compound & case & theory & remark & result \\
\hline
bare (0001)-oriented slab of hexagonal La$_{2}$O$_{3}$ & C atom (bonded to O and Mo, and to La of the surface) of intact adsorbed Mo(CO)6, coverage 0.83 × 10¹⁴ cm⁻² & r2SCAN ΔSCF on r2SCAN+rVV10 geometries & not checked against measurements; a bond of the surface opens & initial-state part of the C 1s shift (relative to C bonded to O and Mo in gaseous hexacarbonylmolybdenum) -1.02 eV \\
bare TiN(100) surface & C atom (in C2H6N; bonded to 3 H and N; one of 2 alike) of the adsorbed product of the step Zr(NMe2)4 → Zr(NMe2)3* + NMe2*, coverage 0.86 × 10¹⁴ cm⁻² & r2SCAN ΔSCF on r2SCAN+rVV10 geometries & not checked against measurements; the program warned about the relaxation's electronic state; the product may have lower forms & initial-state part of the C 1s shift (relative to C bonded to 3 H and N in gaseous Zr(NMe2)4, a mean over 8 such atoms, after adding the adsorbate-free surface's work function) -0.08 eV \\
dried amorphous SiO$_{2}$ surface with strained, exposed Si and a free OH density of 1.4 nm⁻² & C atom (bonded to O and 2 C; one of 2 alike) of intact adsorbed acetylacetone (enol), coverage 0.69 × 10¹⁴ cm⁻² & r2SCAN ΔSCF on r2SCAN+rVV10 geometries & not checked against measurements; one small patch, and a learned potential made the glass; the surface is metastable, as it has a lower form; at best metastable, as a reacted form is lower & initial-state part of the C 1s shift (relative to C bonded to O and 2 C in gaseous Hacac, C-O 1.25 Å, C-C 1.43 to 1.50 Å) 1.98 eV \\
bare (110)-oriented tungsten surface & C atom (in C8H10O2Ru; bonded to 3 C and Ru; one of 2 alike) of the adsorbed product of the step Ru(dmbd)(CO)3 → Ru(dmbd)(CO)2* + CO* (dmbd = 2,3-dimethylbutadiene), coverage 0.88 × 10¹⁴ cm⁻² & r2SCAN ΔSCF on r2SCAN+rVV10 geometries & not checked against measurements; the product may have lower forms & initial-state part of the C 1s shift (relative to C bonded to 3 C and Ru in gaseous Ru(dmbd)(CO)3, after adding the adsorbate-free surface's work function) 0.56 eV \\